Cs2NaCdF6 (Fm-3m) (+3.6% biaxial strain in the (001) plane, other dimensions held) was studied in PET-MAD-S 1.6 (machine-learned potential), where its lowest optical phonon at the zone centre (negative if imaginary) equals 58.77 cm⁻¹.
ordered InAs0.75Sb0.25 (Amm2, no. 38) was studied in r2SCAN (remark: metallic, and in good metals electrons carry most of the heat; the lattice part leaves out scattering by electrons, so may be too high), where its lowest optical phonon at the zone centre (negative if imaginary) equals 36.55 cm⁻¹, its mean lattice thermal conductivity at 300 K equals 13.50 W/(m K) and its mean lattice thermal conductivity at 300 K with a single isotope of each element equals 13.54 W/(m K).